Calculations on sulvanite-type copper vanadium telluride with r2SCAN, harmonic yield a min ω_opt(Γ) (r2SCAN, < 0 if imaginary) of 64 1/cm, a highest Γ-point phonon frequency without LO-TO splitting (r2SCAN) of 293 1/cm, a lowest r2SCAN phonon frequency at zone-boundary points q = G/2 (negative if imaginary) of 35 1/cm, a r²SCAN minimum phonon frequency (negative if imaginary, otherwise set to 0) of 0 1/cm, a highest frequency in the r²SCAN phonon dispersion of 301 1/cm and a mean phonon wavenumber at the r²SCAN level of 146 1/cm.
With r2SCAN+rVV10, harmonic, we obtain for Ba3Ta2O7 in I4/mmm a min ω_opt(Γ) (r2SCAN, < 0 if imaginary) of 67 1/cm, a highest Γ-point phonon frequency without LO-TO splitting (r2SCAN) of 569 1/cm, a lowest r2SCAN phonon frequency at zone-boundary points q = G/2 (negative if imaginary) of 31 1/cm, a r²SCAN minimum phonon frequency (negative if imaginary, otherwise set to 0) of 0 1/cm, a highest frequency in the r²SCAN phonon dispersion of 714 1/cm and a mean phonon wavenumber at the r²SCAN level of 287 1/cm.
Calculations on Na3Au3Bi2 in R-3m with r2SCAN+rVV10, harmonic yield a min ω_opt(Γ) (r2SCAN, < 0 if imaginary) of 31 1/cm, a highest Γ-point phonon frequency without LO-TO splitting (r2SCAN) of 182 1/cm, a lowest r2SCAN phonon frequency at zone-boundary points q = G/2 (negative if imaginary) of -13 1/cm, a r²SCAN minimum phonon frequency (negative if imaginary, otherwise set to 0) of -13 1/cm and a highest frequency in the r²SCAN phonon dispersion of 183 1/cm.
With r2SCAN, harmonic, we obtain for AgAsO3 in R-3 a min ω_opt(Γ) (r2SCAN, < 0 if imaginary) of 79 1/cm, a highest Γ-point phonon frequency without LO-TO splitting (r2SCAN) of 725 1/cm, a lowest r2SCAN phonon frequency at zone-boundary points q = G/2 (negative if imaginary) of 28 1/cm, a r²SCAN minimum phonon frequency (negative if imaginary, otherwise set to 0) of 0 1/cm, a highest frequency in the r²SCAN phonon dispersion of 739 1/cm and a mean phonon wavenumber at the r²SCAN level of 371 1/cm.
Calculations on La6CoIn2 in C2/m with r2SCAN, harmonic yield a min ω_opt(Γ) (r2SCAN, < 0 if imaginary) of -37 1/cm, a highest Γ-point phonon frequency without LO-TO splitting (r2SCAN) of 159 1/cm, a lowest r2SCAN phonon frequency at zone-boundary points q = G/2 (negative if imaginary) of 24 1/cm, a r²SCAN minimum phonon frequency (negative if imaginary, otherwise set to 0) of -37 1/cm and a highest frequency in the r²SCAN phonon dispersion of 163 1/cm.
With r2SCAN, harmonic, we obtain for V20RuSi4C7 in Cmm2 a min ω_opt(Γ) (r2SCAN, < 0 if imaginary) of -119 1/cm, a highest Γ-point phonon frequency without LO-TO splitting (r2SCAN) of 639 1/cm, a lowest r2SCAN phonon frequency at zone-boundary points q = G/2 (negative if imaginary) of -136 1/cm, a r²SCAN minimum phonon frequency (negative if imaginary, otherwise set to 0) of -136 1/cm and a highest frequency in the r²SCAN phonon dispersion of 646 1/cm.
Calculations on B2 YCu with r2SCAN, harmonic yield a min ω_opt(Γ) (r2SCAN, < 0 if imaginary) of 145 1/cm, a highest Γ-point phonon frequency without LO-TO splitting (r2SCAN) of 145 1/cm, a lowest r2SCAN phonon frequency at zone-boundary points q = G/2 (negative if imaginary) of 37 1/cm, a r²SCAN minimum phonon frequency (negative if imaginary, otherwise set to 0) of 0 1/cm, a highest frequency in the r²SCAN phonon dispersion of 169 1/cm and a mean phonon wavenumber at the r²SCAN level of 110 1/cm.
With r2SCAN, harmonic, we obtain for La8Zn7C8Bi in Cm a min ω_opt(Γ) (r2SCAN, < 0 if imaginary) of 58 1/cm, a highest Γ-point phonon frequency without LO-TO splitting (r2SCAN) of 1526 1/cm, a lowest r2SCAN phonon frequency at zone-boundary points q = G/2 (negative if imaginary) of 38 1/cm, a r²SCAN minimum phonon frequency (negative if imaginary, otherwise set to 0) of 0 1/cm, a highest frequency in the r²SCAN phonon dispersion of 1531 1/cm and a mean phonon wavenumber at the r²SCAN level of 247 1/cm.